PBE run on rhombohedral lithium hafnium tungsten oxide Li2HfWO6 in R3, +1.2% axial strain in the [0001] direction (remark: doubtful) finished: electron effective mass m* = 1.29 m_0
PBE run on laffittite (AgHgAsS3), biaxially strained by -0.5% in the (001) plane finished: electron effective mass m* = 0.56 m_0
GLLB-SC run on lead monoxide (PbO), two-dimensional (2D) nanosheet, biaxially strained in plane by +1.5% finished: electron effective mass m* = 0.42 m_0
PBE run on LiZnPO4 in I-4 finished: electron effective mass m* = 0.53 m_0
GFN1-xTB (tight binding) run on monoclinic PbSi2N4 in P2_1/m finished: electron effective mass m* = 0.62 m_0
PW91 run on trigonal indium gallium aluminum nitride InGaAl2N4 in P3m1 finished: electron effective mass m* = 0.19 m_0
PBE+D3(BJ) run on monoclinic copper bismuth chloride CuBiCl4 in C2/m finished: electron effective mass m* = 0.70 m_0
PBEsol run on rhombohedral Li2SnTeO6 in R3 finished: electron effective mass m* = 0.47 m_0